First-principles data

the (130) TmMoO4 surface [C2/c] was studied in DFT (r2SCAN), where its surface energy equals 1.15 J/m2.

double perovskite LiLa2ReO6 was studied in hybrid DFT (HSE06), where its calculated least direct gap equals 1.63 eV.

Within DFT (r2SCAN), a neutral O monovacancy in Ca2RuO4 (dicalcium ruthenate) [P21/c] is found to have a change of the net moment by a vacancy of 0.00 μB.

Within r2SCAN+rVV10, the (010) Ga3SiCN3 surface [Pm] (remark: may be polar) is found to have a surface energy of 2.62 J/m2.

Within r2SCAN+rVV10, BaAg2Mn(AsO4)2 [P-3] is found to have a volume of 13.7 Å³/atom.

orthorhombic neodymium chromite was studied in r2SCAN, with HSE06's ε∞, where its static dielectric constant equals 17.5.

Within DFT (r2SCAN), Gd3YO6 [R-3] (remark: without LO-TO splitting) is found to have a highest zone-center phonon of 605 cm-1.

Sr4As2O [I4/mmm] was studied in r2SCAN+rVV10, where its density equals 4.52 g/cm³, its energy above competing phases equals -44 meV/atom and its cohesive energy equals 4.27 eV/atom.

Mg2GaPN4 [Pc] was studied in r2SCAN+rVV10, where its density-of-states mass of the electrons equals 0.34 mₑ, its density-of-states mass of the holes equals 1.71 mₑ, its electrons' least distance to the next band, among the states near their edge equals 1.52 eV, its electron mass in the lightest direction equals 0.34 mₑ, its electron mass in the heaviest direction equals 0.36 mₑ and its distance from the electrons' edge to the other spin's equals 0.00 eV.

Within band alignment (HSE06, as a correction to r2SCAN), the (10-1) surface of BaSnO3 [C2/c] (remark: about 1.1 eV more on a face of like energy) is found to have a barrier for electrons from GaN by HSE06 of -0.46 eV.

Within r2SCAN+rVV10, La3SiBr3 [Pm-3m] is found to have a magnetic moment of 0.00 μB/atom.

Within DFT (r2SCAN), Ti2Ta2Ni2C [I-4m2] is found to have a shear modulus of 97 GPa and a Young's modulus of 253 GPa.